Computed values

PbCa3I8 (#166) by r2SCAN+rVV10 → average volume per atom 41.1 Å^3/atom